Computed values

compound; space group; case; theory; volume [Å³ per atom]
TiAu4; I4/m; +2% biaxial strain in the (001) plane; HSE06; 17.0